r²SCAN+rVV10 gives EtCOOH adsorbed on Si(100)-(2×1), with one Cl on each dimer atom (coverage 0.85 per nm², intact) (remark: at best metastable, as a reacted form is lower in r2SCAN+rVV10) a deformation energy of the surface of 0.00 eV, a deformation energy of the adsorbate of 0.00 eV, an interaction energy of the deformed adsorbate and surface of -0.31 eV and a nonlocal dispersion term of the adsorption energy of -0.18 eV.

r²SCAN+rVV10 gives iPrOH adsorbed on amorphous SiO2 with 4.1 OH per nm² (coverage 0.69 per nm², intact) (remark: one small patch, and a learned potential made the glass; the surface is metastable, as it has a lower form) a deformation energy of the surface of 0.10 eV, a deformation energy of the adsorbate of 0.01 eV, an interaction energy of the deformed adsorbate and surface of -1.20 eV and a nonlocal dispersion term of the adsorption energy of -0.29 eV.

r²SCAN+rVV10 gives (allyl)(cyclopentadienyl)palladium adsorbed on hydroxylated α-Al2O3(0001), with 15.3 bridging OH per nm² (coverage 0.73 per nm², intact) a deformation energy of the surface of 0.02 eV, a deformation energy of the adsorbate of 0.01 eV, an interaction energy of the deformed adsorbate and surface of -0.91 eV and a nonlocal dispersion term of the adsorption energy of -0.45 eV.

r²SCAN+rVV10 gives adsorbed SiH<sub>2</sub>Cl<sub>2</sub> on β-Si<sub>3</sub>N<sub>4</sub>(0001) with surface densities of 6.0 nm⁻² OH and 6.0 nm⁻² NH (coverage 0.67 per nm², intact) (remark: the surface is metastable, as it has a lower form) a deformation energy of the surface of 0.01 eV, a deformation energy of the adsorbate of 0.01 eV, an interaction energy of the deformed adsorbate and surface of -0.44 eV, a nonlocal dispersion term of the adsorption energy of -0.28 eV, a zero-point energy change on adsorption of 0.03 eV and a highest harmonic wavenumber of the adsorbate of 2284 cm-1.

r²SCAN+rVV10 gives CF<sub>4</sub> on a chlorinated rutile TiO<sub>2</sub>(110) slab with 2.6 terminal and 2.6 bridging Cl per square nanometre (coverage 0.87 per nm², intact) a deformation energy of the surface of 0.02 eV, a deformation energy of the adsorbate of 0.02 eV, an interaction energy of the deformed adsorbate and surface of -0.53 eV, a nonlocal dispersion term of the adsorption energy of -0.29 eV, a zero-point energy change on adsorption of 0.02 eV and a highest harmonic wavenumber of the adsorbate of 1288 cm-1.

r²SCAN+rVV10 predicts that ZnMe2 adsorbed on Ru(0001), with a full layer of H in fcc hollows (coverage 0.99 per nm², intact) has a deformation energy of the surface of 0.00 eV, a deformation energy of the adsorbate of 0.01 eV, an interaction energy of the deformed adsorbate and surface of -0.46 eV and a nonlocal dispersion term of the adsorption energy of -0.31 eV.

r²SCAN+rVV10 predicts that Br2 adsorbed on hydroxylated monoclinic HfO2(-111), with 2.3 terminal OH and 2.3 bridging OH per nm² (coverage 0.76 per nm², intact) has a deformation energy of the surface of 0.18 eV, a deformation energy of the adsorbate of 0.07 eV, an interaction energy of the deformed adsorbate and surface of -1.18 eV, a nonlocal dispersion term of the adsorption energy of -0.26 eV, a zero-point energy change on adsorption of 0.02 eV and a highest harmonic wavenumber of the adsorbate of 258 cm-1.

r²SCAN+rVV10 predicts that adsorbed AsH<sub>3</sub> on bare Rh(111) (coverage 1.01 per nm², intact) (remark: at best metastable, as a reacted form is lower in r2SCAN+rVV10) has a deformation energy of the surface of 0.06 eV, a deformation energy of the adsorbate of 0.08 eV, an interaction energy of the deformed adsorbate and surface of -1.64 eV, a nonlocal dispersion term of the adsorption energy of -0.27 eV, a zero-point energy change on adsorption of 0.07 eV and a highest harmonic wavenumber of the adsorbate of 2212 cm-1.